## Au-Ag compound Au$_7$Ag$_3$ [C2/m, no. 12]
DFT-PBEsol results
near-Fermi-level density of states (DOS, window half-width ≈ 0.4 eV): 0.265 states/eV per atom

## Ta5WSn2 [P-4m2]
RPA@r2SCAN results
ΔE$_{mix}$ vs. Pm$\bar{3}$n W$_3$Sn and Pm$\bar{3}$n Ta$_3$Sn: -42.96 meV per atom

## Pt-Ni-Cu compound PtNi$_2$Cu$_3$ [P3m1, no. 156], (11$\bar{2}$0) surface, t$_{film}$ = 3.9 Å
DFT-PBEsol results
avg. NN distance r$_{NN}$: 2.398 Å
separation of the film's two opposite outermost atomic planes: 2.706 Å
shortest nearest-neighbor distance: 2.214 Å

## V-Co compound VCo$_3$ [R$\bar{3}$m, no. 166], (0001) surface, t$_{film}$ = 13.9 Å
DFT-PBEsol results
remark: doubtful
net magnetization: 0.3 Bohr magnetons per atom

## lithium mercury bromide (Li$_2$HgBr$_4$) [P$\bar{4}$2m, no. 111], substitutional Ga on the Hg site, sublattice concentration 1/4
DFT-PBEsol results
ΔE$_{sub}$: 0.0 eV

## Zn$_4$SSe$_3$ [I$\bar{4}$2m, no. 121], neutral antisite Se on the S sublattice, 32-site supercell, all Δμ = 0 relative to the elemental phases
DFT-HSE06 results
remark: doubtful: it includes the strain energy of another functional's geometry
E$_f$: 0.2 eV

## VSnS2Se2 [Pm], sheet, 1 layer
rev-vdW-DF2 results
near-Fermi-level density of states (DOS, window half-width ≈ 0.2 eV): 0.457 states/eV per atom
spin polarisation near the Fermi level: 45.29 %
highest spin moment of any atom: 0.786 μB

## Y3O [R-3c], F substituting for O, 1 in 8
DFT-r2SCAN results
lattice constant a: 6.220 Å
length of lattice vector c: 16.87 Å
average distance from the dopant site to its 6 nearest neighbors: 2.555 Å
atomic volume change ΔΩ/Ω$_0$: 0.889 %

## TiNbSn4 [I4/mcm], Mo substituting for Nb, 1 in 4
DFT-r2SCAN results
near-Fermi-level density of states (DOS, window half-width ≈ 0.4 eV): 0.532 states/eV per atom

## (100) Ti$_4$Nb$_2$CN$_5$ surface [C2/m, no. 12], t$_{film}$ = 13.6 Å
DFT-HSE06 results
remark: doubtful: it includes the strain energy of another functional's geometry
surface energy γ: 2.7 J m-2

## Sr2Rh4AgSn3 [P-4m2], neutral Ag-on-Rh antisite (site 2 of 3), 30-atom cell, from the pure elements
DFT-PBEsol results
E$_f$: 0.9 eV

## Al$_6$PAs$_5$ [Cm, no. 8]
DFT-PBEsol results
remark: doubtful
effective mass of electrons: 0.31 m0

## magnesium zinc cobalt fluoride (Mg$_2$ZnCoF$_8$) [P$\bar{1}$, no. 2]
DFT-HSE06 results
highest spin moment of any atom: 2.627 μB

## Co8NiB2Si4 [I-42m], neutral Ni-on-Co antisite, 30-atom cell
DFT-r2SCAN results
near-Fermi-level density of states (DOS, window half-width ≈ 0.4 eV): 0.747 states/eV per atom

## sodium ruthenium bismuth oxide (NaRuBi$_2$O$_6$) [P2$_1$/c, no. 14], (001) surface, t$_{film}$ = 16.0 Å
DFT-HSE06 results
remark: not the ground state
calculated energy band gap: 1.5 eV

## BeHgS2 [Pna21], (100) surface, 9.6 Å film
DFT-HSE06 results
surface energy γ: 0.3 J m-2

## Ta-Mo compound Ta$_5$Mo$_4$ [I4/mmm, no. 139]
DFT-PBEsol results
bulk modulus K: 239 GPa

## niobium tungsten carbide (Nb$_3$WC$_4$) [R$\bar{3}$m, no. 166], substitutional Mo on the W site, sublattice concentration 1/4
r2SCAN+SOC results
near-Fermi-level density of states (DOS, window half-width ≈ 0.4 eV): 0.372 states/eV per atom

## (100) In$_4$AlP$_3$Sb$_2$ surface [I$\bar{4}$m2, no. 119], t$_{film}$ = 8.6 Å
AM05 results
conduction band minimum below the vacuum level: 3.7 eV

## W-Ir-Rh-Ni compound W$_2$IrRhNi$_8$ [P$\bar{4}$m2, no. 115]
DFT-r2SCAN results
cell volume per atom: 12 A^3/atom

## zeta′-Au$_5$Sn, substitutional Pb on the Au site (next to 9 Au and 3 Sn), sublattice concentration 1/20
DFT-PBEsol results
remark: doubtful
near-Fermi-level density of states (DOS, window half-width ≈ 0.4 eV): 0.292 states/eV per atom

## strontium palladium arsenide (SrPdAs) [P6$_3$/mmc, no. 194], substitutional Co on the Pd site, sublattice concentration 1/8
DFT-r2SCAN results
spin polarisation near the Fermi level: -13.58 %
total magnetic moment per cell: 2.634 μB
highest spin moment of any atom: 1.964 μB

## Ti$_2$ZnN MAX phase, substitutional Hg on the Zn site, 25% Hg-doped
DFT (LDA) results
near-Fermi-level density of states (DOS, window half-width ≈ 0.4 eV): 0.555 states/eV per atom

## Au2Cu2SnBi [I4mm], (100) surface, 6.3 Å film
DFT-PBEsol results
surface energy γ: 0.9 J m-2